DFT results

## monoclinic Be₂Si₂Bi₃P (C2)
r2SCAN+rVV10 results
formation energy: 0.16 eV/atom

## α-Si₃N₄, (101̄0) facet
r2SCAN+rVV10 results
remark: may be polar
surface energy: 3.06 J/m2
lab value: Si3N4 (phase not stated): mean surface energy 1.8 J/m² (clean powder surface)

## stannite Cu₂ZnGeS₄ (I4̄2m), temperature: 300, bands: hse06, carriers: electrons, doping: 19
AMSET without the carriers' screening of phonons (r2SCAN's bands fitted to HSE06's, with spin-orbit coupling) results
Seebeck coefficient with 10¹⁹ electrons per cm³ at 300 K by AMSET: -127 μV/K
peak power factor with electrons at 300 K by AMSET: 4.6 μW/(cm K²)
peak power factor with electrons at 300 K by AMSET along the best axis: 4.8 μW/(cm K²)
ratio of the best axis's peak power factor with electrons at 300 K by AMSET to the worst axis's at that doping: 1.1
peak figure of merit with electrons at 300 K for an assumed lattice: 0.13

## orthorhombic La₂InTe (Cmcm)
Boltzmann equation in r2SCAN results
share of the lattice thermal conductivity that is tunnelling between modes at 300 K by the Boltzmann equation in r2SCAN: 2.26 %
mean width of the phonons, as a share of their frequency, at 300 K by the Boltzmann equation in r2SCAN: 0.89 %